With r2SCAN, we obtain for Ir1 Ni2 W1 [Pmmn, No. 59] a ρ of 16.18 g/cc, an atomisation energy per atom of 6.25 eV atom⁻¹ and a N(E$_{F}$) of 0.75 per eV per atom.
With r2SCAN, we obtain for Mn1 Ni1 O6 Sb1 [Cmmm, No. 65] a ρ of 6.07 g/cc, an energy above the lowest-energy combination of other phases of 48 meV per atom, an atomisation energy per atom of 4.58 eV atom⁻¹ and a N(E$_{F}$) of 0.19 per eV per atom.
Calculations on Al8 Ce1 Fe4 [I4/mmm, No. 139] with PBE yield a ρ of 4.99 g/cc, an energy above the lowest-energy combination of other phases of -22 meV per atom, an atomisation energy per atom of 4.37 eV atom⁻¹ and a N(E$_{F}$) of 0.63 per eV per atom.
Calculations on Cu1 Y9 [P4/mmm, No. 123] with r2SCAN yield a ρ of 4.64 g/cc, an energy above the lowest-energy combination of other phases of 62 meV per atom, an atomisation energy per atom of 4.08 eV atom⁻¹ and a N(E$_{F}$) of 0.86 per eV per atom.